{"compound": "reduced-density amorphous InGaZnO₄ (ρ = 5.24 g cm⁻³)", "system": "metal with a share of the trapped electrons at interstitial H (charge -1; with two electrons trapped on metals)", "method": "r2SCAN ΔSCF", "remark": "not checked against measurements; a learned potential made the glass; some sites may ionize in a larger cell; most sites include a lasting rearrangement of the glass; most sites are probably less stable than at charge +1", "scatter (1σ) of the core-level Zn 2p binding-energy shift (over 4 sites where that is Zn) [eV]": 0.36}